Ti₂IrAl₃ intermetallic (space group #194) | r²SCAN | ρ_calc: 6.59 g/cc | formation energy with respect to competing phases: 56 meV per atom | cohesion energy: 5.26 eV atom⁻¹ | electronic DOS g(EF): 0.51 per eV per atom
SrCa₂Ti₂O₇ (strontium calcium titanium oxide) (space group #36) | r²SCAN | ρ_calc: 4.25 g/cc | cohesion energy: 6.34 eV atom⁻¹
BaSc₂O₄ (barium scandium oxide) (space group #15) | r²SCAN | calculated energy band gap: 4.43 eV
AlSiTe (space group #166) | HSE | calculated minimum direct energy gap: 1.98 eV | calculated Eg (with SOC): 1.61 eV
Bi6WO12 (space group R-3) | r2SCAN+rVV10 | incompressibility: 82 GPa
Ca3Ag4Al7 (space group Immm) | r²SCAN | ρ_calc: 4.35 g/cc | formation energy with respect to competing phases: 57 meV per atom | cohesion energy: 3.33 eV atom⁻¹ | electronic DOS g(EF): 0.41 per eV per atom
Ir3Zn2Si (space group P-3m1) | r²SCAN | magnetic moment per atom: 0.00 μ_B/atom
Co2CrAl (space group Fm-3m) | r²SCAN | magnetic moment per atom: 0.75 μ_B/atom; vs lab value: saturation moment per atom = 0.325 μB (low temperature compared to Tc, SQUID magnetometry)
ZrVF₆ (zirconium vanadium fluoride) (space group #225) | HSE | calculated energy band gap: 3.19 eV
Ti₅Pd₄P₄ (titanium palladium phosphide) (space group #87), (231) surface | r²SCAN | E_vac − EF: 4.35 eV
Ni₂CrS₄ (nickel chromium sulfide) (space group #74) | r²SCAN | magnetic moment per atom: 0.30 μ_B/atom
SrGa₂Te₄ (strontium gallium telluride) (space group #66) | r2SCAN+rVV10 | rigidity modulus: 18 GPa | elastic modulus: 44 GPa
MgGa intermetallic (space group #88), (110) surface | GGA-PBEsol | E_vac − EF: 3.81 eV
MgHfO₃ (magnesium hafnium oxide) (space group #148) | r²SCAN | heat of formation: -3.44 eV atom⁻¹
MnPt₇ intermetallic (space group #225), (211) surface | r²SCAN | E_surf: 1.99 J/m^2
CuP₄Se₄I (space group #64) | HSE | calculated minimum direct energy gap: 2.52 eV
AgSn2Te3 (space group P-3m1) | r²SCAN | incompressibility: 50 GPa
ilmenite MgSnO₃ | HSE | atomic volume: 11.2 Å³ per atom
Fe₅Co₆Ge (iron cobalt germanide) (space group #71) | r²SCAN | energy released in the reaction with solid sulfur: 0.85 eV per S atom | mass of S taken up in step 1 relative to initial sample mass: 36.4 %
Ta₂Cr₂C₃ (tantalum chromium carbide) (space group #12), (001) surface | r²SCAN | E_surf: 2.08 J/m^2
Na₂Al₂TeS₃ (space group #42) | r²SCAN | heat of formation: -1.21 eV atom⁻¹
Ti₆PdIn intermetallic (space group #200), (110) surface | r²SCAN | E_surf: 1.94 J/m^2
TlBiSe2 (space group R-3m) | QSGW | calculated energy band gap: 0.72 eV
nickelphosphide (Ni₃P) | r²SCAN | ρ_calc: 8.08 g/cc | formation energy with respect to competing phases: -16 meV per atom | cohesion energy: 4.77 eV atom⁻¹ | electronic DOS g(EF): 0.54 per eV per atom; vs lab value: density = 7.7 g/cm³ (Fe3P type, 298 K)